{"formula": "WPt", "sg": "Amm2", "case": "Pd substituting for Pt (next to 4 Pt and 8 W), 1 in 18", "xc": "hybrid DFT (HSE06)", "density of states within about 0.4 eV of the Fermi energy [states/eV per atom]": 0.412}
{"formula": "tetragonal Ni₅Pt₄", "sg": "I4/mmm", "xc": "EAM (force field)", "bulk modulus [GPa]": 205}
{"formula": "tetragonal Mg₄MnSTe₄", "sg": "I4̄", "case": "(100)-oriented surface, 4.9 Å thick layer", "xc": "PET-OMat-S+D3(BJ) (machine-learned potential)", "surface energy σ [J/m²]": 0.6}
{"formula": "hexagonal TaRu₅", "sg": "P6̄2m", "xc": "DFT (r2SCAN)", "formation energy per atom [eV/atom]": -0.1}
{"formula": "monoclinic In₂Al₃P₂As₃", "sg": "C2", "case": "(100)-oriented surface, 4.5 Å thick layer", "xc": "vdW-DF", "remark": "doubtful: it includes the strain energy of another functional's geometry", "surface energy σ [J/m²]": 1.0}
{"formula": "Sr2Te5Se", "sg": "Cmm2", "xc": "hybrid DFT (HSE06)", "median of the optical transition energies [eV]": 3.888, "ΔH_mix relative to SrTe₃ (P4̄21m) and SrSe₃ (P4̄21m) [meV/atom]": 30.44}
{"formula": "Ta2NbC3", "sg": "Cmcm", "xc": "DFT (LDA)", "density of states within about 0.4 eV of the Fermi energy [states/eV per atom]": 0.319}
{"formula": "rhombohedral Mg₂SeTe", "sg": "R3m", "case": "(112̄0)-oriented surface, 15.3 Å thick layer", "xc": "hybrid DFT (HSE06)", "EA [eV]": 3.2}
{"formula": "Ta2Mo", "sg": "C2/m", "case": "(100) surface, 12.0 Å film", "xc": "HSEsol", "WF [eV]": 4.0}
{"formula": "trigonal TaTi₂SnSe₈", "sg": "P3m1", "xc": "rev-vdW-DF2", "density of states within about 0.4 eV of the Fermi energy [states/eV per atom]": 0.380}
{"formula": "tetragonal W₂Co", "sg": "I4/mcm", "case": "(101)-oriented surface, 7.4 Å thick layer", "xc": "DFT (r2SCAN)", "remark": "doubtful: the cells may differ in a second way, such as a distortion that only some of them made, so their differences needn't come from the stated change", "WF [eV]": 4.8}
{"formula": "hexagonal Ta₄ZnGaC₂", "sg": "P6̄m2", "case": "(112̄0)-oriented surface, 4.6 Å thick layer", "xc": "SevenNet-l3i5 (machine-learned potential)", "surface energy σ [J/m²]": 2.2}